Calculated properties

compound; space group; case; functional; remark; WF [eV]; experiment
Sc3Pd2In3; P-62m; (10-10) surface, 12.8 Å film; r²SCAN+rVV10+SOC; -; 3.71; -
ScPtSn; -; (110) film, about 9 Å thick; DFT (PBEsol); -; 3.89; -
(10-10) Ti2Al surface; No. 194; slab thickness = 3.9 Å; DFT (r2SCAN); -; 3.98; -
(100) Y2Rh2Zn surface; No. 15; slab thickness = 19.1 Å; HSE12s; -; 3.30; -
(100) V8Mo surface; No. 139; slab thickness = 4.5 Å; r²SCAN+SOC; -; 3.76; -
(10-11) Ru surface; -; slab thickness = 4.1 Å; r²SCAN+D3(BJ)-ATM; -; 4.99; Ru (hcp, P63/mmc): work function 4.71 eV (298 K)
La2AsSe; P4/mmm; (110) surface, 9.1 Å film; r²SCAN+SOC; doubtful; 2.71; -
(11-20) Ca2Mg2Cu surface; No. 166; slab thickness = 7.8 Å; hybrid DFT (HSE06); -; 3.26; -